{"compound": "perovskite BaTiO₃ with 1 Ti replaced by Si in a supercell of 8 formula units", "system": "stress-free, space group Cm", "method": "r2SCAN+rVV10", "remark": "not checked against measurements; functionals give different space groups", "average Ba–ligand bond length [Å]": 2.820, "length of the shortest bond to any barium atom [Å]": 2.721, "effective coordination number (ECoN) of Ba": 11.8, "maximum deviation of barium from its ideal crystallographic position [Å]": 0.16, "average Ti–ligand bond length [Å]": 1.942, "length of the shortest bond to any titanium atom [Å]": 1.784}